Calculated properties

ScSnGeSbSe5 in P3m1, +2% biaxial strain in the (0001) plane; r2SCAN; electron effective mass 0.34 m_e